Calculated properties

With GGA-PBE, we obtain for Cd4SSe2Te (space group Pm) (remark: doubtful: the gap is so narrow that the bands may be inverted) a reciprocal of the direction-averaged inverse hole effective mass of 0.134 mₑ. Calculations on KScBr4 (space group Cmmm) (+1.5% shear strain between [001] and [100]) with DFT-LDA yield a reciprocal of the direction-averaged inverse hole effective mass of 2.015 mₑ, an energy relative to the unstrained structure of 0.489 meV per atom and a σ_shear of 0.324 GPa. With rev-vdW-DF2, we obtain for orthorhombic plumbous oxide (space group Cmce) a reciprocal of the direction-averaged inverse hole effective mass of 2.674 mₑ. With r2SCAN+rVV10, we obtain for monoclinic BiAu2SbSe4 (space group Cc) (constrained to the Au2BiSbS4 lattice) a reciprocal of the direction-averaged inverse hole effective mass of 0.719 mₑ. Calculations on tetragonal PbSrF4 (space group P4/nmm) (constrained to the BaPbF4 lattice) with optB88-vdW (remark: doubtful) yield a reciprocal of the direction-averaged inverse hole effective mass of 3.630 mₑ. Calculations on Li8GeO6 (space group P63cm) (+1% uniaxial strain along [1-100]) with GGA-PBE yield a reciprocal of the direction-averaged inverse hole effective mass of 2.268 mₑ. Calculations on HfTi3O8 (space group C2/m) (+2% biaxial strain in the (100) plane, other dimensions held) with GGA-PBEsol yield a reciprocal of the direction-averaged inverse hole effective mass of 2.684 mₑ, an energy relative to the unstrained structure of 13.63 meV per atom and an average in-plane stress (σxx + σyy)/2 (tensile > 0) of 10.15 GPa. With r2SCAN meta-GGA, we obtain for tetragonal CdBe3O4 (space group I-42m) (constrained to the Be3MgO4 lattice) (remark: doubtful) a reciprocal of the direction-averaged inverse hole effective mass of 1.101 mₑ. With r2SCAN meta-GGA, we obtain for tetragonal GaNaTe2 (space group I-42d) a reciprocal of the direction-averaged inverse hole effective mass of 0.418 mₑ. Calculations on Rh2O3(III)-type diindium trioxide (+3% equibiaxial strain in (001)) with GGA-PBE (remark: doubtful) yield a reciprocal of the direction-averaged inverse hole effective mass of 1.577 mₑ and an energy relative to the unstrained structure of 14.45 meV per atom. Calculations on orthorhombic SnGeO2 (space group Pmn2_1) with GGA-PBE yield a reciprocal of the direction-averaged inverse hole effective mass of 0.630 mₑ. With GGA-PBEsol, we obtain for orthorhombic trilithium tantalate (space group Pmn2_1) (ε_[001] = -0.5%, uniaxial) (remark: doubtful) a reciprocal of the direction-averaged inverse hole effective mass of 3.327 mₑ.